Computed values

Q: What does PBEsol on rescaled r2SCAN geometries give for the C–vacancy complex in iridium in Fm-3m (C at a site neighboring 5 Ir) (remark: not checked against measurements)?
A: The binding energy of interstitial C to the vacancy (positive if they attract, without zero-point energy) is 1.14 eV and the binding energy of interstitial C to the vacancy (positive if they attract, with zero-point energy from r2SCAN) is 1.14 eV.

Task: estimate the r²SCAN result for C trapped at a vacancy in Ta in Im-3m (C next to 6 Ta) (remark: not checked against measurements).
Answer: binding energy of interstitial C to the vacancy (positive if they attract, without zero-point energy) 0.44 eV and binding energy of interstitial C to the vacancy (positive if they attract, with zero-point energy) 0.44 eV

Task: estimate the PBEsol on rescaled r2SCAN geometries result for the V_Rh–C complex in rhodium aluminide in Pm-3m (C adjacent to 4 Al and 1 Rh) (remark: not checked against measurements).
Answer: binding energy of interstitial C to the vacancy (positive if they attract, without zero-point energy) 1.19 eV and binding energy of interstitial C to the vacancy (positive if they attract, with zero-point energy from r2SCAN) 1.21 eV

Q: What does r²SCAN give for the V_N–C complex in tantalum nitride in P-6m2 (C at a site neighboring 6 Ta) (remark: not checked against measurements)?
A: The binding energy of interstitial C to the vacancy (positive if they attract, without zero-point energy) is 9.56 eV and the binding energy of interstitial C to the vacancy (positive if they attract, with zero-point energy) is 9.60 eV.

Q: What does r2SCAN+rVV10 on rescaled r2SCAN geometries give for the V_Si–C complex in titanium disilicide in Fddd (C adjacent to 3 Si and 1 Ti) (remark: not checked against measurements)?
A: The binding energy of interstitial C to the vacancy (positive if they attract, without zero-point energy) is 1.52 eV and the binding energy of interstitial C to the vacancy (positive if they attract, with zero-point energy from r2SCAN) is 1.52 eV.

Task: estimate the r²SCAN result for the V_Ni–C complex in nickel monoaluminide in Pm-3m (C adjacent to 1 Ni and 4 Al) (remark: not checked against measurements).
Answer: binding energy of interstitial C to the vacancy (positive if they attract, without zero-point energy) 0.45 eV and binding energy of interstitial C to the vacancy (positive if they attract, with zero-point energy) 0.47 eV

Q: What does RPBE on rescaled r2SCAN geometries give for the V_Al–C complex in Al3Ni2 in P-3m1 (most stable Al vacancy site, C with 4 Ni and 1 Al neighbors) (remark: not checked against measurements)?
A: The binding energy of interstitial C to the vacancy (positive if they attract, without zero-point energy) is 1.20 eV and the binding energy of interstitial C to the vacancy (positive if they attract, with zero-point energy from r2SCAN) is 1.25 eV.

Q: What does PBEsol on rescaled r2SCAN geometries give for the V_Os–C complex in AlOs in Pm-3m (C adjacent to 2 Al and 3 Os) (remark: not checked against measurements)?
A: The binding energy of interstitial C to the vacancy (positive if they attract, without zero-point energy) is 0.15 eV and the binding energy of interstitial C to the vacancy (positive if they attract, with zero-point energy from r2SCAN) is 0.15 eV.

Task: estimate the r2SCAN+rVV10 on rescaled r2SCAN geometries result for the V_Al–C complex in titanium trialuminide in I4/mmm (most stable Al vacancy site, C with 2 Ti and 3 Al neighbors) (remark: not checked against measurements).
Answer: binding energy of interstitial C to the vacancy (positive if they attract, without zero-point energy) 0.54 eV and binding energy of interstitial C to the vacancy (positive if they attract, with zero-point energy from r2SCAN) 0.55 eV

Q: What does r²SCAN give for the V_Si–C complex in trinickel silicide in Pm-3m (C at a site neighboring 4 Ni) (remark: not checked against measurements)?
A: The binding energy of interstitial C to the vacancy (positive if they attract, without zero-point energy) is 0.86 eV and the binding energy of interstitial C to the vacancy (positive if they attract, with zero-point energy) is 0.91 eV.